| Compound | System | Functional | Shortest bond from adsorbate O to surface Ru [Å] | Closest H···O hydrogen-bonding contact from adsorbate O-H to the acceptor O [Å] | Largest change in O–H bond distance upon adsorption [Å] | Largest change in C–O bond distance upon adsorption [Å] | Maximum adsorption-induced C–C bond length change [Å] |
|---|---|---|---|---|---|---|---|
| acetylacetone (enol) adsorbed on Ru(0001), with a quarter layer of O in hcp hollows (2×2) | coverage 0.99 per nm², intact | r2SCAN+rVV10 | 2.17 | 2.07 | -0.052 | 0.015 | -0.013 |